DFT results

- hydrolytic cleavage of the Si-O linkage of Si(C6H5)(OH)2-OSiH3 in neutral water (cluster model, low-k film or silane monolayer), 3 further explicit waters, in pure water, an alternative to the lowest path found, associative path: ωB97M-V/C-PCM//B3LYP-D4 (remark: this method missed its lab check) Gibbs energy of activation at 25 °C taken as the largest increase from the reactants or any preceding minimum 99.5 kJ/mol
- aqueous H2O2 with HF oxidizing the Ge-Ge bond of the germanium model cluster GeH(OH)2-GeH3, 3 further explicit waters, etchant at 1 mol/L, its parts already together, multistep oxidation: LC-ωPBE-D3(BJ)/SMD//B3LYP-D4 (remark: this method missed its lab check; ωB97M-V's barriers for Ge and SiGe are far above those from measured etch rates) Gibbs energy of activation at 25 °C taken as the largest increase from the reactants or any preceding minimum 146.6 kJ/mol, log₁₀(k_TST/s⁻¹) per bond (25 °C, [preassociated etchant] = 1 M) -12.9
- the aqueous cleavage of the Si-N bond of Si(NH2)2(OH)-NHSiH3 (a cluster model of silicon nitride) by HF with acetic acid, 3 further explicit waters, etchant at 1 mol/L, its parts already together, associative path: ωB97M-V/C-PCM//B3LYP-D4 (remark: this method missed its lab check; probably overstates the barrier, as another protonated group would leave first; ωB97M-V's Si-N barriers are far below those from measured etch rates) Gibbs energy of activation at 25 °C taken as the largest increase from the reactants or any preceding minimum 35.3 kJ/mol, log₁₀(k_TST/s⁻¹) per bond (25 °C, [preassociated etchant] = 1 M) 6.6
- aqueous-phase Ge–O bond scission in the cluster model Ge(GeH3)2(OH)–OGeH3 of native GeOx, etchant HF2⁻, 3 further explicit waters, etchant at 1 mol/L, associative path: r2SCAN-D4/SMD//B3LYP-D4 (remark: this method missed its lab check) Gibbs energy of activation at 25 °C taken as the largest increase from the reactants or any preceding minimum 41.1 kJ/mol, log10 k (Eyring, per bond, k in s⁻¹, 25 °C, 1 M etchant) 5.6